Computed values

formula & symmetry & system & theory & remark & equilibrium activation energy for diffusion by the Mo vacancy mechanism, relative to its most stable site (Mo-rich limit) [eV] & activation energy for Mo-vacancy-mediated diffusion at equilibrium under C-rich conditions, referenced to the most stable site [eV] \\
\hline
orthorhombic Mo₂C & Pbcn & dissolved Mn, rich limits set by the pure elements or spontaneous vacancies, ignoring other compounds & optB86b-vdW on r2SCAN geometries & the same calculation in r2SCAN missed its lab check; this route is in doubt & 5.24 & 4.96 \\